Computed values

Nb2TiB6 [P6/mmm] | DFT-r2SCAN | shear modulus μ: 240 GPa | modulus of elasticity: 562 GPa